Simulation summary

interstitially dissolved N in the subsurface region of NiSi(111) terminated by Ni and Si, axes b < a < c, the most weakly bound atom of an adsorbed layer of 10.4 N atoms/nm² (8 per cell), with the others left on the surface, most stable site 2.15 to 4.3 Å deep; rev-vdW-DF2; N vibrational frequency (lowest of three modes, frozen lattice): 354 cm-1; middle of three vibrational eigenfrequencies with only the N atom free to move: 509 cm-1; frequency ν of the stiffest of the three localized N modes with the host held fixed: 744 cm-1